Simulation summary

Within SOGGA, a neutral tantalum-on-aluminum antisite ($\mathrm{Ta_{Al}}$) (site 2 of 2) in monoclinic Al$_{2}$NbO$_{8}$Ta (C2) (supercell size: 24 atoms, reference: pure elements) (remark: doubtful) is found to have a defect formation energy of 2.94 eV. Within rVV10, a neutral selenium-on-vanadium antisite ($\mathrm{Se_{V}}$) in orthorhombic MoSe$_{4}$V (Pmma) (supercell size: 24 atoms, reference: pure elements) is found to have a defect formation energy of 3.94 eV. Within GGA-PBEsol, a neutral K interstitial in RbKPb2I6 (R3) (30-atom cell, from the pure elements) is found to have a defect formation energy of -0.71 eV. A neutral calcium vacancy ($\mathrm{V_{Ca}}$) (12-fold site) in monoclinic Ag$_{2}$Al$_{9}$Ca$_{3}$ (C2/m) (supercell size: 28 atoms, reference: pure elements) was studied in MS-PBEl (remark: doubtful: it includes the strain energy of another functional's geometry), where its defect formation energy equals 2.55 eV. Within r²SCAN, a neutral zinc vacancy ($\mathrm{Vac_{Zn}}$) (next to 2 V and 10 Zn) in cubic VZn$_{7}$ (Fm-3m) (32-atom host supercell, V-rich regime) (remark: doubtful: the cells may be in different spin or electronic states, so their differences needn't come from the stated change) is found to have a defect formation energy of -0.15 eV. A neutral Ba vacancy in Ba2SrInO (P4/mmm) (40-atom cell, from the pure elements) was studied in HSE (remark: doubtful: it includes the strain energy of another functional's geometry), where its defect formation energy equals 1.50 eV. Within GAM, a neutral phosphorus vacancy ($\mathrm{V_{P}}$) in orthorhombic Fr$_{2}$GeP$_{2}$ (Ibam) (supercell size: 30 atoms, reference: pure elements) (remark: doubtful: it includes the strain energy of another functional's geometry) is found to have a defect formation energy of 1.56 eV. Within r2SCAN+D3(BJ)-ATM, a neutral C vacancy (next to 3 Nb and 3 Ta) in Ta5Nb3C4 (Cm) (36-atom cell, from the pure elements) is found to have a defect formation energy of 3.32 eV. Within r²SCAN, neutral copper in an interstitial position ($\mathrm{Cu_{i}}$) in monoclinic Ge$_{4}$O$_{9}$Sn (C2) (supercell size: 28 atoms, reference: pure elements) is found to have a defect formation energy of 1.85 eV. Within GGA-PBEsol, a neutral manganese vacancy ($\mathrm{V_{Mn}}$) in tetragonal MnTa$_{2}$ (I4/mmm) (27-atom host supercell, Ta-rich regime) is found to have a defect formation energy of 1.83 eV. Within r2SCAN+D4, a neutral Cu interstitial in In3AlP2As2 (C2) (32-atom cell, from the pure elements) (remark: doubtful) is found to have a defect formation energy of 1.91 eV. A neutral molybdenum-on-platinum antisite ($\mathrm{Mo_{Pt}}$) in orthorhombic AlMo$_{5}$PtTi (Pmm2) (supercell size: 32 atoms, reference: pure elements) was studied in SevenNet-l3i5 (machine-learned potential), where its defect formation energy equals 0.99 eV. Within PET-OMat-S (machine-learned potential), the neutral gallium self-interstitial ($\mathrm{Ga_{i}}$) in monoclinic Al$_{3}$Ga$_{8}$ (C2/m) (44-atom host supercell, Ga-rich regime) is found to have a defect formation energy of 0.56 eV. A neutral He interstitial in ZrWGe (Pnma) (24-atom cell, from the pure elements) was studied in r²SCAN, where its defect formation energy equals 4.25 eV. Within AM05, a neutral indium vacancy ($\mathrm{V_{In}}$) in hexagonal In$_{2}$IrZn (P6$_{3}$/mmc) (supercell size: 32 atoms, reference: pure elements) (remark: doubtful: it includes the strain energy of another functional's geometry) is found to have a defect formation energy of 0.17 eV. Within r²SCAN, a neutral iron vacancy ($\mathrm{V_{Fe}}$) in tetragonal FeMn$_{2}$Si (I4/mmm) (supercell size: 32 atoms, reference: pure elements) (remark: doubtful: the cells may differ in a second way, such as a distortion that only some of them made, so their differences needn't come from the stated change) is found to have a defect formation energy of 0.37 eV. A neutral calcium vacancy ($\mathrm{V_{Ca}}$) (9-fold site) in orthorhombic BiCa$_{5}$Si$_{2}$ (Fmmm) (supercell size: 32 atoms, reference: pure elements) was studied in r²SCAN, where its defect formation energy equals 1.69 eV. A neutral arsenic vacancy ($\mathrm{V_{As}}$) in a sheet of arsenic tritelluride (35-atom host supercell, As-rich regime) was studied in r²SCAN (remark: doubtful: the cells may differ in a second way, such as a distortion that only some of them made, so their differences needn't come from the stated change), where its defect formation energy equals 1.04 eV. A neutral aluminum-on-chromium antisite ($\mathrm{Al_{Cr}}$) in cubic Al$_{7}$Cr (Fm-3m) (32-atom host supercell, Al-rich regime) was studied in AM05 (remark: doubtful: it includes the strain energy of another functional's geometry), where its defect formation energy equals -0.13 eV. A neutral As-on-Mg antisite in Mg2Ir5B2As (P4/mbm) (40-atom cell, from the pure elements) was studied in r²SCAN, where its defect formation energy equals 3.18 eV. Within GGA-PBEsol, a neutral tellurium vacancy ($\mathrm{V_{Te}}$) (next to 1 Cd and 3 Zn) in tetragonal CdTe$_{5}$Zn$_{4}$ (I-4) (supercell size: 30 atoms, reference: pure elements) is found to have a defect formation energy of 2.79 eV. The neutral lanthanum self-interstitial ($\mathrm{La_{i}}$) in tetragonal La$_{3}$Pd$_{12}$Sc (P4/mmm) (supercell size: 32 atoms, reference: pure elements) was studied in MACE-MPA-0 (machine-learned potential), where its defect formation energy equals 4.39 eV. A neutral rhodium-on-cobalt antisite ($\mathrm{Rh_{Co}}$) in hexagonal CoRh$_{3}$ (P6$_{3}$/mmc) (24-atom host supercell, Co-rich regime) was studied in PET-OMat-S (machine-learned potential), where its defect formation energy equals 0.03 eV. Within PET-OMat-S (machine-learned potential), the neutral yttrium self-interstitial ($\mathrm{Y_{i}}$) in monoclinic CFe$_{2}$Ge$_{2}$ScY (Cm) (supercell size: 28 atoms, reference: pure elements) is found to have a defect formation energy of 3.82 eV.